Simulation summary

## CsHS2O6F2 (C2/c, no. 15)
r2SCAN results
H NQCC (absolute value): 0.038 MHz
highest H NQR frequency: 0.035 MHz
electric field gradient (EFG) Vzz at sulfur nuclei: 9.09 ×10²¹ V/m²
(Vxx − Vyy)/Vzz at the S site: 0.57
S NQCC (absolute value): 15.3 MHz
highest S NQR frequency: 8.03 MHz

## In6PdSr2 (P-3m1, no. 164)
r2SCAN results
In NQCC (absolute value): 114 MHz
highest In NQR frequency: 18.5 MHz

## InRuSc4 (C2/c, no. 15)
r2SCAN results
In NQCC (absolute value): 170 MHz
highest In NQR frequency: 27.8 MHz

## Ru2ScSiC (Cmcm, no. 63)
r2SCAN results
Ru NQCC (absolute value): 99.4 MHz
highest Ru NQR frequency: 28.9 MHz
electric field gradient (EFG) Vzz at silicon nuclei: 2.42 ×10²¹ V/m²
(Vxx − Vyy)/Vzz at the Si site: 0.76
electric field gradient (EFG) Vzz at carbon nuclei: -2.96 ×10²¹ V/m²
(Vxx − Vyy)/Vzz at the C site: 0.33